DFT results

* IrLaH6 in R-3m, rhombohedral: vdW-DF-cx stiffness matrix element C13 43.89 GPa, stiffness matrix element C33 125.5 GPa, stiffness matrix element C44 47.02 GPa, Poisson's ratio νH in the Hill approximation 0.232, vL (polycrystal) 4.327 km s⁻¹, transverse wave speed cT in a polycrystalline solid 2.558 km s⁻¹
* Sn2CdBeAs4 in I-4, tetragonal: DFT-r2SCAN stiffness matrix element C13 45.84 GPa, stiffness matrix element C33 95.78 GPa, stiffness matrix element C44 44.14 GPa, Poisson's ratio νH in the Hill approximation 0.266, vL (polycrystal) 4.441 km s⁻¹, transverse wave speed cT in a polycrystalline solid 2.509 km s⁻¹